We ran HSE06 ΔSCF on r2SCAN+rVV10 geometries on a surface Al atom (bonded to 5 O, and to O of the adsorbate; 0.3 Å below the adsorbate-free surface's top heavy atom; one of 2 alike) beside intact adsorbed acetylacetone (enol) on bare (1-102) surface of α-Al2O3 (coverage 0.82 × 10¹⁴ cm⁻²) (remark: its calibration, in a metal, may not carry over; at best metastable, as a reacted form is lower) and found that its Al 2p3/2 core ionization energy (relative to the vacuum level of the surface with no adsorbate, calibrated using one experimental peak) is 79.24 eV.

We ran HSE on a Ga dangling bond with three N back-bonds and added NH2 near the SiO2 interface on the polar faces of GaN (depth 0.6 Å in the GaN, Ga-polar (0001) face against SiO2, interface 1) (remark: one site in one model; shallow levels aren't counted; a lower structure may be missing; the passivant also bonds to other atoms; its depth differs with its charge) and found that its stable charge state at the VBM of GaN is 2 e and its q (E_F at GaN CBM) is 0.00 e.

When a cerium-for-scandium substitution in ordered Sc0.125Al0.875N (No. 8) (alloy with ordered site occupancies) is calculated with r2SCAN with HSE06 band edges (remark: less sure for a partly filled d or f shell; a charge may not be stable; the host's gap may be too narrow; not checked against measurements), the (1-/0) defect level above the top of the valence band is 5.30 eV and the (1-/0) defect level below the bottom of the conduction band is 0.04 eV.

We ran transition-state theory with Eckart tunneling on ωB97M-V//ωB97X-D3(BJ) on the gas-phase ligand exchange Co(CH2CHCH2)(CO)3 + SiH(CH3)3 → CoH(CO)3 + Si(CH2CHCH2)(CH3)3 (remark: not checked against measurements) and found that its log10(k_∞/cm³ molecule⁻¹ s⁻¹) at 100 °C is -33.7, its log10(k_∞/cm³ molecule⁻¹ s⁻¹) at 200 °C is -29.8, its log10(k_∞/cm³ molecule⁻¹ s⁻¹) at 300 °C is -27.3 and its log10(k_∞/cm³ molecule⁻¹ s⁻¹) at 400 °C is -25.5.

We ran GGA-PBEsol on a single Ti adatom on Pt(111) under 1.5% of biaxial tension (remark: not checked against measurements) and found that its lowest-barrier direction's hop activation energy is 0.297 eV.

We ran r2SCAN+rVV10//rev-vdW-DF2 on HCOOH* dissociating to HCO* + OH* on Rh(211) carrying 1.7 preadsorbed (EtCp) per square nanometre (periodic surface cell of 1.78 square nanometres) (remark: the same calculation in rev-vdW-DF2 missed its lab check on clean surfaces' barriers; any barrier to entering the layer is left out; the slab's lower magnetic state isn't used) and found that its apparent activation energy relative to the gas-phase reactant is -0.64 eV.

We ran HSE on a complex of the aluminum vacancy and a calcium-for-aluminum substitution in wurtzite aluminum nitride (No. 186) (spin state with total moment 1 μB for defect charge -1 and 2 μB for defect charge -2, metastable form of the defect at charge -2) (remark: the pair isn't bound at some charges) and found that its (2-/1-) defect level above the top of the valence band is 4.18 eV and its (2-/1-) defect level below the bottom of the conduction band is 1.42 eV.

We ran harmonic transition-state theory on rev-vdW-DF2 on the reaction Ir(CH2CHCH2)(CO)3* → Ir(CH2CHCH)(CO)3* + H* on Ir(211) precovered with 2.2 CH2CHCH2 per nm² (1.82 nm² cell) (remark: this method missed its lab check on clean surfaces' barriers; may be too fast, as any rise to the separated fragments isn't counted) and found that its common logarithm of the reaction probability per surface collision from the gas phase at 300 °C, layer blocking not included is 0.0.